{"compound": "amorphous HfO₂ surface bearing 6.7 OH groups per nm²", "system": "reaction O-H* + Y(MeCp)3 → O-Y(MeCp)2* + MeCpH (Y(MeCp)3 = tris(methylcyclopentadienyl)yttrium) at a full inhibitor layer of butanethiol (bound by BuSH + OH* → C4H9S* + H2O; 3.3 per nm²), A = 1.19 nm² per cell", "method": "HSE06-D3(BJ)//r2SCAN+rVV10", "remark": "not checked against measurements; a surface atom is drawn up, over an unknown barrier; one patch of a glass that a learned potential made; the separated products may be too high", "reaction energy from the separated reactants to the separated products [eV]": 0.14}